Calculated properties

compound & case & functional & remark & isotropic In-115 hyperfine coupling constant of the atom with the largest spin density, charge state -2 [MHz] \\
\hline
P vacancy near the interface between HfO2 and In-terminated InP(001) & 2.0 Å into the InP from interface 2, the lower cation-terminated (001) face of InP against HfO2, at a site bonded to 4 In & HSE & one site in one model; this method missed its lab check & 5717.0 \\